Computed values

At the r2SCAN on HSE06 geometries level, an iron interstitial defect in alpha-quartz silicon(IV) oxide in P3₂21 (charge +1, spin 3/2, about C2 symmetry, nucleus: Fe with 4 O at 2.11 Å, part of the defect and with the most spin) shows an atomic spin population (Voronoi partitioning) of 2.903 electrons.
At the PBEsol on HSE06 geometries level, interstitial Cu in monoclinic HfO2 in P21/c (charge 0, spin 1/2, about C1 symmetry, nucleus: Hf with 7 O at 2.04 to 2.29 Å, 4.29 Å from the atom with the most spin) (remark: this charge is never the stable one) shows an atomic spin population (Voronoi partitioning) of 0.024 electrons.